Simulation summary

At the r²SCAN on HSE06 geometries level, a Ga substitutional on Ti neighboring an O-site vacancy (Ga_Ti–V_O) in rutile (titanium(IV) oxide) (charge +2, spin 1/2, about C1 symmetry, nucleus: Ti with 6 O at 1.80 to 2.18 Å, 2.18 Å from the atom with the most spin) shows a quadrupole coupling constant eQV_zz/h for titanium-47 of -19.3 MHz and a site spin magnetisation (Voronoi-cell integration) of -0.015 electrons.